Q: What does HSE06 on r2SCAN geometries give for an In atom (bonded to 6 O at 2.10 to 2.51 Å) in amorphous In-Ga-O with In:Ga = 3:1 (defect-free quenched configuration #4) (remark: such values missed their lab check, which had only other elements; a learned potential made the glass; the sign means little, as η is near 1)?
A: The quadrupole coupling C_Q of ¹¹⁵In is -172 MHz.

Q: What does r²SCAN give for an In atom (with a share of the trapped electrons; neighbours O at 2.14, 2.23, 2.24, 2.38 and 2.63 Å; nearest metal In at 2.80 Å; 5.23 Å from the defect) at an O vacancy holding one H (charge -1; as H on metal; the missing O was bonded to 2 In and 2 Ga; nearest metals Ga at 1.8 Å, Ga at 2.3 Å, In at 2.5 Å, Zn at 3.4 Å and In at 3.5 Å) in amorphous InGaZnO4 (cooled at 270 K/ps) (remark: such values missed their lab check, which had only other elements; a learned potential made the glass; the structure isn't a minimum in HSE06; it may ionize in a larger cell; metals trap two of the electrons, and in HSE06 such forms are almost never as stable as charge +1; includes a lasting rearrangement of the glass)?
A: The quadrupole coupling C_Q of ¹¹⁵In is -307 MHz and the field-gradient asymmetry η is 0.77.

Q: What does r²SCAN give for an In atom (with a share of the trapped electrons; neighbours O at 2.17, 2.21, 2.25 and 2.26 Å; nearest metal Ga at 2.75 Å; 1.69 Å from the defect) at an O vacancy (charge 0; the missing O was bonded to 1 In, 1 Ga and 1 Zn; nearest metals Ga at 1.5 Å, In at 1.7 Å, Zn at 2.0 Å, Ga at 3.1 Å and Zn at 3.5 Å) in amorphous indium gallium zinc oxide with an atomic ratio of In:Ga:Zn = 2:1:1 (remark: such values missed their lab check, which had only other elements; a learned potential made the glass)?
A: The quadrupole coupling C_Q of ¹¹⁵In is 239 MHz and the field-gradient asymmetry η is 0.59.

Task: estimate the HSE06 on r2SCAN geometries result for an In atom (neighbours O at 2.01, 2.11, 2.11, 2.14 and 2.24 Å; nearest metal Zn at 3.17 Å; 2.41 Å from the defect) at interstitial H (charge +1; as a hydroxyl; nearest metals In at 2.4 Å, Ga at 2.5 Å, Ga at 2.6 Å, Ga at 2.8 Å and Ga at 3.0 Å) in amorphous indium gallium zinc oxide with an atomic ratio of In:Ga:Zn = 1:4:1 (remark: such values missed their lab check, which had only other elements; a learned potential made the glass).
Answer: quadrupole coupling C_Q of ¹¹⁵In -135 MHz and field-gradient asymmetry η 0.17

Q: What does r²SCAN give for an In atom (bonded to 6 O; 2.81 Å from the defect) at an O vacancy (charge +2; the missing O was bonded to 4 In; nearest metals In at 1.9 Å, In at 2.3 Å, In at 2.6 Å, In at 2.8 Å and In at 3.0 Å) in am-In$_2$O$_3$ (remark: such values missed their lab check, which had only other elements; a learned potential made the glass)?
A: The quadrupole coupling C_Q of ¹¹⁵In is -195 MHz and the field-gradient asymmetry η is 0.69.

Q: What does HSE06 on r2SCAN geometries give for an In atom (bonded to 5 O; 2.92 Å from the defect) at interstitial H (charge +1; as a hydroxyl; nearest metals Zn at 2.5 Å, Zn at 2.5 Å, In at 2.7 Å, In at 2.9 Å and Zn at 3.1 Å) in amorphous In-Zn-O with In:Zn = 1:2 (remark: such values missed their lab check, which had only other elements; a learned potential made the glass; includes a lasting rearrangement of the glass; the sign means little, as η is near 1)?
A: The quadrupole coupling C_Q of ¹¹⁵In is 91 MHz.

Task: estimate the r²SCAN result for an In atom (bonded to 6 O at 2.09 to 2.41 Å) in amorphous In-Zn-O with In:Zn = 2:1 (defect-free quenched configuration #2) (remark: such values missed their lab check, which had only other elements; a learned potential made the glass).
Answer: quadrupole coupling C_Q of ¹¹⁵In -306 MHz and field-gradient asymmetry η 0.63

Q: What does r²SCAN give for an In atom (with a share of the trapped electrons; neighbours O at 2.32, 2.38 and 2.38 Å; nearest metal In at 3.21 Å; 2.25 Å from the defect) at an O vacancy holding one H (charge -1; as H on metal; the missing O was bonded to 2 In and 1 Ga; nearest metals Ga at 1.8 Å, In at 2.2 Å, In at 2.2 Å, Ga at 3.4 Å and In at 3.5 Å) in amorphous indium gallium zinc oxide with an atomic ratio of In:Ga:Zn = 2:3:1 (remark: such values missed their lab check, which had only other elements; a learned potential made the glass; it may ionize in a larger cell; metals trap two of the electrons, and in HSE06 such forms are almost never as stable as charge +1; includes a lasting rearrangement of the glass)?
A: The quadrupole coupling C_Q of ¹¹⁵In is -220 MHz and the field-gradient asymmetry η is 0.28.

Task: estimate the LAK on r2SCAN geometries result for an In atom (bonded to 5 O at 2.10 to 2.20 Å) in amorphous indium gallium zinc oxide with an atomic ratio of In:Ga:Zn = 4:2:3 (defect-free quenched configuration #3) (remark: such values missed their lab check, which had only other elements; a learned potential made the glass).
Answer: quadrupole coupling C_Q of ¹¹⁵In 188 MHz

Q: What does HSE06 on r2SCAN geometries give for an In atom (bonded to 6 O at 2.09 to 2.25 Å) in amorphous indium gallium zinc oxide with an atomic ratio of In:Ga:Zn = 10:1:1 (defect-free quenched configuration #2) (remark: such values missed their lab check, which had only other elements; a learned potential made the glass)?
A: The quadrupole coupling C_Q of ¹¹⁵In is 142 MHz.

Task: estimate the LAK on r2SCAN geometries result for an In atom (bonded to 6 O at 2.09 to 2.26 Å) in amorphous In-Zn-O with In:Zn = 1:1 (defect-free quenched configuration #2) (remark: such values missed their lab check, which had only other elements; a learned potential made the glass).
Answer: quadrupole coupling C_Q of ¹¹⁵In 139 MHz

Q: What does LAK on r2SCAN geometries give for an In atom (with a share of the trapped electrons; neighbours O at 2.15, 2.22, 2.26, 2.27 and 2.30 Å; nearest metal In at 2.81 Å; 2.7 Å from the defect) at interstitial H (charge -1; as a hydroxyl; nearest metals Zn at 2.3 Å, Ga at 2.5 Å, In at 2.7 Å, In at 2.7 Å and In at 2.7 Å) in amorphous In-Ga-Zn oxide (In:Ga:Zn = 3:2:1) (remark: such values missed their lab check, which had only other elements; a learned potential made the glass; it may ionize in a larger cell; metals trap two of the electrons, and in HSE06 such forms are almost never as stable as charge +1; includes a lasting rearrangement of the glass)?
A: The quadrupole coupling C_Q of ¹¹⁵In is 172 MHz and the field-gradient asymmetry η is 0.58.